Computed values

Ba3InAlGe2 in Imm2 | r2SCAN meta-GGA | unscreened plasma frequency 2.06 eV | root-mean-square Fermi velocity 3.66 ×10⁵ m/s | ρ·λ 45.3 ×10⁻¹⁶ Ω m² | ħω_p,min 0.63 eV | largest intraband plasma frequency 2.86 eV | ρλ product along the best axis 24.2 ×10⁻¹⁶ Ω m²
Pd4CuAgAu2 in P4/mmm | r2SCAN meta-GGA | unscreened plasma frequency 5.63 eV | root-mean-square Fermi velocity 6.37 ×10⁵ m/s | ρ·λ 11.0 ×10⁻¹⁶ Ω m² | ħω_p,min 5.55 eV | largest intraband plasma frequency 5.78 eV | ρλ product along the best axis 10.7 ×10⁻¹⁶ Ω m²
La6Si2AsTe3 in C2/m | r²SCAN+rVV10 | unscreened plasma frequency 2.59 eV | root-mean-square Fermi velocity 5.84 ×10⁵ m/s | ρ·λ 43.3 ×10⁻¹⁶ Ω m² | ħω_p,min 2.38 eV | largest intraband plasma frequency 2.75 eV | ρλ product along the best axis 38.3 ×10⁻¹⁶ Ω m²
Sc2CoGaC in P4/mmm | r2SCAN meta-GGA | unscreened plasma frequency 3.16 eV | root-mean-square Fermi velocity 3.45 ×10⁵ m/s | ρ·λ 18.0 ×10⁻¹⁶ Ω m² | ħω_p,min 2.81 eV | largest intraband plasma frequency 3.75 eV | ρλ product along the best axis 12.4 ×10⁻¹⁶ Ω m²
MnAu5Zn6 in Immm | r2SCAN meta-GGA | unscreened plasma frequency 6.49 eV | root-mean-square Fermi velocity 9.56 ×10⁵ m/s | ρ·λ 12.4 ×10⁻¹⁶ Ω m² | ħω_p,min 6.28 eV | largest intraband plasma frequency 6.62 eV | ρλ product along the best axis 12.1 ×10⁻¹⁶ Ω m²
Zr2AuC in Cmcm | r2SCAN meta-GGA | unscreened plasma frequency 3.32 eV | root-mean-square Fermi velocity 3.29 ×10⁵ m/s | ρ·λ 17.0 ×10⁻¹⁶ Ω m² | ħω_p,min 2.89 eV | largest intraband plasma frequency 3.85 eV | ρλ product along the best axis 14.2 ×10⁻¹⁶ Ω m²
Ag5Au6Al in Cmmm | r2SCAN meta-GGA | unscreened plasma frequency 7.48 eV | root-mean-square Fermi velocity 11.7 ×10⁵ m/s | ρ·λ 10.6 ×10⁻¹⁶ Ω m² | ħω_p,min 7.28 eV | largest intraband plasma frequency 7.74 eV | ρλ product along the best axis 9.86 ×10⁻¹⁶ Ω m²
FeNi12As3 in P4/mmm | r2SCAN meta-GGA | unscreened plasma frequency 3.82 eV | root-mean-square Fermi velocity 2.75 ×10⁵ m/s | ρ·λ 12.1 ×10⁻¹⁶ Ω m² | ħω_p,min 3.18 eV | largest intraband plasma frequency 4.11 eV | ρλ product along the best axis 10.6 ×10⁻¹⁶ Ω m²
Y3Rh in Pnma | r2SCAN meta-GGA | unscreened plasma frequency 1.90 eV | root-mean-square Fermi velocity 2.02 ×10⁵ m/s | ρ·λ 30.4 ×10⁻¹⁶ Ω m² | ħω_p,min 1.85 eV | largest intraband plasma frequency 2.00 eV | ρλ product along the best axis 28.2 ×10⁻¹⁶ Ω m²
Nb11Ru in Immm | r2SCAN meta-GGA | unscreened plasma frequency 6.29 eV | root-mean-square Fermi velocity 5.05 ×10⁵ m/s | ρ·λ 6.73 ×10⁻¹⁶ Ω m² | ħω_p,min 5.58 eV | largest intraband plasma frequency 7.22 eV | ρλ product along the best axis 5.36 ×10⁻¹⁶ Ω m²
TiVWMo3 in P21/m | r2SCAN meta-GGA | unscreened plasma frequency 5.35 eV | root-mean-square Fermi velocity 4.96 ×10⁵ m/s | ρ·λ 9.30 ×10⁻¹⁶ Ω m² | ħω_p,min 4.53 eV | largest intraband plasma frequency 6.05 eV | ρλ product along the best axis 7.40 ×10⁻¹⁶ Ω m²
IrBiSb in P21/c | r2SCAN meta-GGA | unscreened plasma frequency 1.28 eV | root-mean-square Fermi velocity 3.34 ×10⁵ m/s | ρ·λ 115 ×10⁻¹⁶ Ω m² | ħω_p,min 1.03 eV | largest intraband plasma frequency 1.50 eV | ρλ product along the best axis 99.1 ×10⁻¹⁶ Ω m²
Rh3Te2 in P21/m | r2SCAN meta-GGA | unscreened plasma frequency 2.56 eV | root-mean-square Fermi velocity 3.70 ×10⁵ m/s | ρ·λ 28.5 ×10⁻¹⁶ Ω m² | ħω_p,min 1.53 eV | largest intraband plasma frequency 3.04 eV | ρλ product along the best axis 20.7 ×10⁻¹⁶ Ω m²
VRh2Zn in Fm-3m | r2SCAN meta-GGA | unscreened plasma frequency 2.58 eV | root-mean-square Fermi velocity 2.42 ×10⁵ m/s | ρ·λ 20.4 ×10⁻¹⁶ Ω m² | transport spin polarization 38 %
Sc5Sn2As in I4/mcm | r2SCAN meta-GGA | unscreened plasma frequency 2.23 eV | root-mean-square Fermi velocity 2.32 ×10⁵ m/s | ρ·λ 25.4 ×10⁻¹⁶ Ω m² | ħω_p,min 1.75 eV | largest intraband plasma frequency 2.43 eV | ρλ product along the best axis 22.7 ×10⁻¹⁶ Ω m²
WMnIr6 in P4/mmm | r2SCAN meta-GGA | unscreened plasma frequency 5.37 eV | root-mean-square Fermi velocity 5.30 ×10⁵ m/s | ρ·λ 10.1 ×10⁻¹⁶ Ω m² | ħω_p,min 4.76 eV | largest intraband plasma frequency 5.65 eV | ρλ product along the best axis 9.25 ×10⁻¹⁶ Ω m²